Calculated properties

hexagonal boron nitride, beryllium–beryllium defect pair (Be(B)–Be(B)), at the measured lattice, charge 0, spin 1, about C1 symmetry, nucleus: B with 3 N at 1.42 to 1.44 Å, 1.42 Å from the atom with the most spin by PBEsol on HSE06 geometries => isotropic ¹¹B hyperfine coupling a -8.11 MHz, axial ¹¹B hyperfine coupling b (A∥ = a + 2b) 1.62 MHz, quadrupole coupling eQVzz/h of ¹¹B 3.58 MHz, net spin on the atom (in its Voronoi cell) 0.013 electrons